{"formula": "K2Na3AuO4", "sg": "C2/m", "xc": "r2SCAN+rVV10", "modulus of elasticity in shear [GPa]": 15, "tensile modulus [GPa]": 41}
{"formula": "Na₂LiPt₃", "sg": "P6₃/mmc", "xc": "r²SCAN", "modulus of elasticity in shear [GPa]": 42, "tensile modulus [GPa]": 110}
{"formula": "Gd₂LuPd₂", "sg": "R3̄", "xc": "r²SCAN", "modulus of elasticity in shear [GPa]": 16, "tensile modulus [GPa]": 46}
{"formula": "SrV₂O₆", "sg": "C2/m", "xc": "r²SCAN", "modulus of elasticity in shear [GPa]": 31, "tensile modulus [GPa]": 71}
{"formula": "Ba2RhIrN2", "sg": "P42/mnm", "xc": "r2SCAN+rVV10", "modulus of elasticity in shear [GPa]": 44, "tensile modulus [GPa]": 117}
{"formula": "Ti₃NTe", "sg": "Cmcm", "xc": "r²SCAN", "modulus of elasticity in shear [GPa]": 65, "tensile modulus [GPa]": 168}
{"formula": "LuScAs2", "sg": "R-3m", "xc": "r²SCAN", "modulus of elasticity in shear [GPa]": 62.4, "tensile modulus [GPa]": 152}
{"formula": "CrTc₃O₆", "sg": "P1", "xc": "r2SCAN+U", "modulus of elasticity in shear [GPa]": 100, "tensile modulus [GPa]": 262}
{"formula": "V₂O₃", "sg": "C2/c", "xc": "r2SCAN+U", "modulus of elasticity in shear [GPa]": 97.6, "tensile modulus [GPa]": 255, "experiment": "V2O3 (α-Al2O3 type (trigonal), R-3c): shear modulus = 80.18 GPa (single crystal, 273 K, Hill average, ultrasonic pulse)"}
{"formula": "TlMn₂Cr₂O₈", "sg": "Cmcm", "xc": "r2SCAN+rVV10", "modulus of elasticity in shear [GPa]": 34.2, "tensile modulus [GPa]": 87.2}
{"formula": "RbAuBr₃", "sg": "C2/m", "xc": "r2SCAN+rVV10", "modulus of elasticity in shear [GPa]": 6, "tensile modulus [GPa]": 16}
{"formula": "Cs₂TeOF₄", "sg": "Cmcm", "xc": "r²SCAN", "modulus of elasticity in shear [GPa]": 10, "tensile modulus [GPa]": 26}
{"formula": "AgLuF₄", "sg": "I4₁/amd", "xc": "r2SCAN+rVV10", "modulus of elasticity in shear [GPa]": 31, "tensile modulus [GPa]": 84}
{"formula": "Cr₂BeP", "sg": "P2₁/m", "case": "spin-unpolarized", "xc": "r²SCAN", "modulus of elasticity in shear [GPa]": 116, "tensile modulus [GPa]": 297}
{"formula": "BaZnO₂", "sg": "P3₁21", "xc": "GGA-PBE", "modulus of elasticity in shear [GPa]": 33, "tensile modulus [GPa]": 86}
{"formula": "HfCuSn", "sg": "P6₃mc", "xc": "r²SCAN", "modulus of elasticity in shear [GPa]": 66, "tensile modulus [GPa]": 166}